First-principles data

Q: What does WC give for the (010) surface of LaYPd2In4 (Amm2) (11.4 Å film) (remark: doubtful: it includes the strain energy of another functional's geometry)?
A: The surface energy is 1.2 J/m2.